DFT results

transition state of the gas-phase protolysis Ti(CH3)2Cp2 + CH3OH → Ti(CH3O)(CH3)2Cp + CpH, singlet path | ωB97X-D3(BJ) | forming H–C bond length 1.39 angstrom | Mayer bond order of the incipient H···C bond 0.50
reactant complex of the gas-phase protolysis Si(CH3)3(N(CH3)2) + CH3CH2OH → Si(CH3)2(N(CH3)2)(OCH2CH3) + CH4, singlet | ωB97X-D3(BJ) | H–C distance (bond formed in the reaction) 3.15 angstrom | H–C Mayer BO (bond made in the reaction) 0.00